formula  case  method  remark  initial-state ⟨ΔEB⟩ of Ti 2p referenced to the mean line inside the electrode [eV]  minimum initial-state contribution to the Ti 2p binding-energy shift, measured from the mean line inside the electrode [eV]  Ti 2p ΔBE (initial state, max) vs. the electrode-interior average [eV]
amorphous HfO2 between Ti3AlC(001) electrodes  model's 3 Ti atoms bonded to three Al, two O and one C in the electrode in a stack  PBEsol on r²SCAN geometries  atoms' shifts narrowly missed their lab check; one small model of the interface; the stack's own moments are left out  0.83  0.74  0.90